DFT results

Q: What does r²SCAN give for germanium in Fd-3m (under [100] uniaxial compressive stress)?
A: The relative volume change at 12% compressive strain is -4.5 %, the relative volume change at 14% compressive strain is -5.0 %, the relative volume change at 16% compressive strain is -5.4 %, the relative volume change at 18% compressive strain is -6.0 %, the relative volume change at 20% compressive strain is -6.6 % and the relative volume change at 22% compressive strain is -7.2 %.

Q: What does r²SCAN give for indium phosphide in F-43m (uniaxial tension along [111] superimposed on a constant hydrostatic pressure of 4 GPa, other stress components relaxed, stress and strain relative to the hydrostatic state) (remark: past the first instability in r2SCAN)?
A: The dilatation at 17.5% applied strain in tension is 10.4 %, the dilatation at 20% applied strain in tension is 12.7 % and the dilatation at 22.5% applied strain in tension is 15.2 %.

Task: estimate the r²SCAN result for an ordered alloy with C on 1 of 8 Al sites in AlN in P63mc (wurtzite structure, neutral Al7CN8 cell of symmetry P3m1, in tension along [0001], other stresses relaxed) (remark: run without spin, though a magnetic state lies lower at the highest stress).
Answer: dilatation at 8.4% applied strain in tension 5.7 %

Q: What does r²SCAN give for an ordered alloy with Al on 1 of 6 Ga sites in GaN in P63mc (wurtzite structure, neutral Ga5AlN6 cell of symmetry P31m, in shear on (10-10) along [-12-10], other stresses relaxed)?
A: The relative volume change at 1.4% shear strain is 0.0 %, the relative volume change at 3.5% shear strain is 0.0 %, the relative volume change at 7% shear strain is -0.1 %, the relative volume change at 10.5% shear strain is -0.3 %, the relative volume change at 14% shear strain is -0.5 % and the relative volume change at 17.5% shear strain is -0.9 %.

Q: What does r²SCAN give for nickel monoaluminide in Pm-3m (tensile axis ∥ [111], all other σ<sub>ij</sub> = 0) (remark: past the first instability in r2SCAN)?
A: The dilatation at 15% applied strain in tension is 8.4 %, the dilatation at 17.5% applied strain in tension is 9.6 %, the dilatation at 20% applied strain in tension is 10.9 %, the dilatation at 22.5% applied strain in tension is 12.1 %, the dilatation at 25% applied strain in tension is 13.3 % and the dilatation at 27.5% applied strain in tension is 14.6 %.

Task: estimate the r²SCAN result for ordered Be-for-Si substitution (1 per 16 Si sites) in silicon in Fd-3m (F-43m Si<sub>15</sub>Be cell, zero net charge, (111)[11-2] shear deformation with all other strains free to relax).
Answer: relative volume change at 21% shear strain -1.4 %, relative volume change at 24.5% shear strain -1.9 %, relative volume change at 28% shear strain -2.6 %, relative volume change at 31.5% shear strain -3.4 %, relative volume change at 35% shear strain -4.3 % and relative volume change at 38.5% shear strain -5.3 %

Q: What does r²SCAN give for Ta in Im-3m (under a constant hydrostatic pressure of 8 GPa, in tension along [111], other stresses relaxed, stress and strain counted from the hydrostatic state) (remark: past the first instability in r2SCAN)?
A: The dilatation at 22.5% applied strain in tension is 7.5 %, the dilatation at 25% applied strain in tension is 8.7 %, the dilatation at 27.5% applied strain in tension is 9.8 %, the dilatation at 30% applied strain in tension is 10.9 %, the dilatation at 32.5% applied strain in tension is 11.9 % and the dilatation at 35% applied strain in tension is 12.9 %.

Task: estimate the r²SCAN result for LiNbO3 in R3c (LiNbO3-type structure, in shear on (0001) along [1-100], other stresses relaxed).
Answer: relative volume change at 15% shear strain 3.6 %, relative volume change at 15.8% shear strain 4.0 %, relative volume change at 16.6% shear strain 4.7 % and relative volume change at 17.5% shear strain 5.3 %